Calculated properties

Br₂CaH₂O₂Sn [P3m1, no. 156] by DFT-r2SCAN -> electron effective mass m* 0.49 m_0
CRh₆Zr₂ [Fm-3m, no. 225] by DFT-r2SCAN -> average volume per atom 14.2 A^3/atom
Ti3Pd4Al2 [C2/m] by DFT-r2SCAN -> C44 46.5 GPa, C55 37.9 GPa, C66 75.8 GPa, C15 40.1 GPa, C25 -26.4 GPa, C35 -15.4 GPa
Hg₅Pd₂ [P4/mbm, no. 127] by DFT-r2SCAN -> optical dielectric constant (real part, 633 nm) -7.5, dielectric loss factor ε″ at 633 nm wavelength 13